Simulation summary

crystal	space group	case	functional	γ$_{surf}$ [J/m²]
CdHg$_4$Se$_2$Te$_3$(11$\bar{2}$0) surface	R3m	9.0 Å slab	MACE-MPA-0 (machine-learned potential)	0.1